Calculated properties

r2SCAN+rVV10 run on hydroxylated (101) face of α-cristobalite SiO2 with 4.9 OH nm⁻² present as single silanols, gain peak (mostly the O-H stretch of weakly hydrogen-bonded OH bonded to Si; the higher in wavenumber of 2 such) in the infrared difference spectrum (after less before, reacting groups only, field normal to the surface, 20 cm-1 line width) of the step O-H* + MoCl5 → O-MoCl4* + HCl, 1.6 nm² cell (remark: not checked against measurements; the product may have lower forms) finished: IR band strength gained per cell, quoted for a single line with the same peak height = 5.3 km/mol